Calculated properties

r2SCAN predicts that a (310)-oriented surface of Cr4CoNiS8 (space group F-43m) (terminated by half a plane of Cr2S4, with 2 S beneath, from the bulk band edges) has an EA of 5.55 eV.

HSE06 predicts that a (21-34)-oriented surface of InY3O6 (space group R-3) (Y2O2-terminated, with O beneath, from the bulk band edges) has an EA of 1.00 eV.